compound, space group, system, method, result
tetragonal Au₂LaGe₂, "I4/mmm, no. 139", "silver-on-gold substitution (AgAu), on 1 of 10 sublattice sites", r²SCAN, unit cell dimension a 4.454 Å; unit cell dimension c 10.54 Å; average distance from the dopant site to its 4 nearest neighbors 2.663 Å; per-atom volume change ΔV/V_0 -0.055 %
tetragonal SnPd₅Te₂, "I4/mmm, no. 139", -, r2SCAN+D3(BJ), unit cell dimension a 4.009 Å; unit cell dimension c 19.48 Å; density ρ 9.610 g cm⁻³; ⟨d_NN⟩ 2.684 Å; average interlayer spacing 9.742 Å
rhombohedral Al₇Ag₂Y₂Sr, "R3̄m, no. 166", "cadmium-on-aluminum substitution (CdAl) (7-fold site), on 1 of 28 sublattice sites", r²SCAN, unit cell dimension a 5.629 Å; unit cell dimension c 26.56 Å; average distance from the dopant site to its 7 nearest neighbors 2.837 Å; per-atom volume change ΔV/V_0 0.610 %
ZnPt₂Rh, -, "film, in (100) orientation,, ~8 Å thick ({110} of the parent tetragonal lattice)", GGA-PBEsol, unit cell dimension a 3.849 Å; b 7.671 Å; ⟨d_NN⟩ 2.660 Å; thickness excluding van der Waals radii 5.804 Å